Calculated properties

Formula; Symmetry; Case; Functional; Result
Hg1 S1 Te1 Zn1; #186; substitutional selenium impurity at the tellurium site (SeTe), site fraction 1/8; r2SCAN; "cell parameter a 4.246 Å; c 13.76 Å; ⟨dNN⟩ (dopant site, 4-fold coordination) 2.549 Å; change in cell volume per atom -1.351 %"
Rh4Ni; I4/m; neutral Ni-on-Rh antisite, 30-atom cell, Rh-rich; PET-OMat-S (machine-learned potential); formation enthalpy 0.09 eV